crystal  symmetry  system  experimental value  functional  remark  result
YSc<sub>2</sub>AlN<sub>4</sub>  P2  neutral antisite aluminum on the yttrium sublattice (Al<sub>Y</sub>) (site 2 of 2), 32-atom cell  -  DFT-PBE  -  theoretical largest eigenvalue gap in the neighborhood of the Fermi level 1.016 eV; theoretical energy gap between occupied and unoccupied states 1.016 eV
SnGe<sub>2</sub>SiO<sub>8</sub>  Cmm2  neutral antisite tin on the germanium sublattice (Sn<sub>Ge</sub>) (site 1 of 2), 24-atom cell  -  DFT (LDA)  -  theoretical largest eigenvalue gap in the neighborhood of the Fermi level 1.387 eV; theoretical energy gap between occupied and unoccupied states 1.387 eV
Mo2SSe3  P3m1  -  -  PBE0  -  theoretical largest eigenvalue gap in the neighborhood of the Fermi level 1.899 eV; theoretical energy gap between occupied and unoccupied states 1.899 eV
InAlN<sub>2</sub>  Pna2<sub>1</sub>  -  Al0.5In0.5N (alloy, wurtzite, P63mc): optical gap = 2.56 eV (film, sputtered on sapphire, degenerate n-type 10^20-10^21 cm-3, Burstein-Moss shifted)  RPBE  -  theoretical largest eigenvalue gap in the neighborhood of the Fermi level 1.733 eV; theoretical energy gap between occupied and unoccupied states 1.733 eV
In<sub>3</sub>GaO<sub>6</sub>  R3  oxygen-site nitrogen (N<sub>O</sub>) (site 2 of 2), 1 in 24  -  PBE0+D3(BJ)-ATM  -  theoretical largest eigenvalue gap in the neighborhood of the Fermi level 2.938 eV; theoretical energy gap between occupied and unoccupied states 2.938 eV; total spin moment per cell 1 Bohr magnetons; maximum spin magnetic moment on a single atom 0.658 Bohr magnetons
zinc-blende SiGe  F-43m  C substituting for Ge, 6.25% C  Si0.5Ge0.5 (alloy, amorphous): optical gap = 1.43 eV (film, hydrogenated a-Si,Ge:H, about 50 at.% Ge, magnetron sputtered, Tauc plot)  HSE06@PBE  -  theoretical largest eigenvalue gap in the neighborhood of the Fermi level 0.977 eV; theoretical energy gap between occupied and unoccupied states 0.977 eV
Ge<sub>3</sub>Si<sub>5</sub>  Cm  -  -  DFT-r2SCAN  -  theoretical largest eigenvalue gap in the neighborhood of the Fermi level 0.552 eV; theoretical energy gap between occupied and unoccupied states 0.552 eV
rhombohedral Al<sub>4</sub>C<sub>3</sub>  -  neutral vacant aluminum site (Vac<sub>Al</sub>) (site 1 of 2), 28-atom cell  undoped Al4C3 (R-3m): band gap = 3.0 eV (approximate value)  DFT-PBEsol  doubtful: the moment doesn't fit the electron count, so bands are partly filled on this k-mesh  theoretical largest eigenvalue gap in the neighborhood of the Fermi level 0.585 eV; theoretical energy gap between occupied and unoccupied states 0.000 eV
LuGaO<sub>3</sub>  P3m1  lutetium-site zirconium (Zr<sub>Lu</sub>), under -3.6% of biaxial strain in the (0001) plane (on the ordered crystal's own axes), 14.3% Zr  -  DFT-PBE  -  theoretical largest eigenvalue gap in the neighborhood of the Fermi level 1.365 eV; theoretical energy gap between occupied and unoccupied states 0.000 eV
Ge<sub>7</sub>Si<sub>3</sub>  Cm  -  -  SCAN  -  theoretical largest eigenvalue gap in the neighborhood of the Fermi level 0.364 eV; theoretical energy gap between occupied and unoccupied states 0.364 eV
HfSSe  P3m1  -  -  DFT (LDA)  -  theoretical largest eigenvalue gap in the neighborhood of the Fermi level 0.604 eV; theoretical energy gap between occupied and unoccupied states 0.604 eV
KH<sub>2</sub>PO<sub>3</sub>S  Cm  neutral vacant hydrogen site (Vac<sub>H</sub>), 32-atom cell  -  DFT-PBEsol  -  theoretical largest eigenvalue gap in the neighborhood of the Fermi level 4.517 eV; theoretical energy gap between occupied and unoccupied states 0.025 eV